DFT results

## tetragonal AgIn2AsTe2 (space group I-4m2)
r2SCAN meta-GGA results
heat of formation: -0.37 eV per atom

## tetragonal Ga4N2PAs (space group I-42m)
SG4 results
heat of formation: -0.15 eV per atom

## tetragonal Ta2V2WMn (space group P4mm)
DFT (PBEsol) results
heat of formation: -0.09 eV per atom

## rhombohedral SrCrF6 (space group R-3)
r2SCAN+rVV10 results
heat of formation: -3.36 eV per atom

## trigonal PdZn2 (space group P-3m1)
revTPSS results
remark: doubtful: it includes the strain energy of another functional's geometry
heat of formation: -0.28 eV per atom

## Sc2Cd (space group P63/mmc)
r2SCAN+rVV10 results
heat of formation: -0.25 eV per atom

## CsZnP (space group P63/mmc)
PET-OMat-S (machine-learned potential) results
heat of formation: -0.40 eV per atom

## tetragonal Cr2NiPt5 (space group I4/mmm)
MACE-MPA-0 (machine-learned potential) results
heat of formation: -0.23 eV per atom

## orthorhombic CuGe2Bi3 (space group Imm2)
HSE06 hybrid DFT results
heat of formation: 0.21 eV per atom

## CsLiCu2Br4 (space group I222)
DFT (PBEsol) results
heat of formation: -1.05 eV per atom

## orthorhombic ZrW3B4 (space group Pmm2)
r2SCAN meta-GGA results
heat of formation: -0.50 eV per atom

## Mg2Zr2Hg (space group I4/mmm)
rev-vdW-DF2 results
heat of formation: -0.08 eV per atom